Crystal	Space group	Method	Largest single-site spin moment (m_max) [μB]
Ba2NiN2	#139	r2SCAN+rVV10	1.078